{"compound": "ZnH₂Se₂O₈", "space_group": "P2₁/c", "method": "BSE on r2SCAN", "linear dichroism of the O K edge [Mb]": 9.07, "depth of the O K edge's first peak under the conduction band by the Bethe-Salpeter equation [eV]": 2.8}
{"compound": "natroxalate (Na₂C₂O₄)", "method": "BSE on r2SCAN", "linear dichroism of the O K edge [Mb]": 6.29, "depth of the O K edge's first peak under the conduction band by the Bethe-Salpeter equation [eV]": 4.5}
{"compound": "Sr₃Ni₂O₅", "space_group": "Immm", "method": "BSE on r2SCAN", "linear dichroism of the O K edge [Mb]": 2.87, "depth of the O K edge's first peak under the conduction band by the Bethe-Salpeter equation [eV]": 0.8}
{"compound": "CuNbO₃", "space_group": "C2/m", "method": "BSE on r2SCAN", "linear dichroism of the O K edge [Mb]": 1.51, "depth of the O K edge's first peak under the conduction band by the Bethe-Salpeter equation [eV]": 0.5}
{"compound": "Sc₃BO₆", "space_group": "Cmc2₁", "method": "BSE on r2SCAN", "linear dichroism of the O K edge [Mb]": 0.94, "depth of the O K edge's first peak under the conduction band by the Bethe-Salpeter equation [eV]": 0.8}
{"compound": "MgSeO₄", "space_group": "Cmcm", "method": "BSE on r2SCAN", "linear dichroism of the O K edge [Mb]": 7.07, "depth of the O K edge's first peak under the conduction band by the Bethe-Salpeter equation [eV]": 3.2}
{"compound": "Bi₂WO₆", "space_group": "Aea2", "method": "BSE on r2SCAN", "linear dichroism of the O K edge [Mb]": 1.23, "depth of the O K edge's first peak under the conduction band by the Bethe-Salpeter equation [eV]": 0.4}
{"compound": "Ba₄Nd₄Zn₃PtO₁₅", "space_group": "P6₃mc", "method": "BSE on r2SCAN", "linear dichroism of the O K edge [Mb]": 0.90, "depth of the O K edge's first peak under the conduction band by the Bethe-Salpeter equation [eV]": -0.5}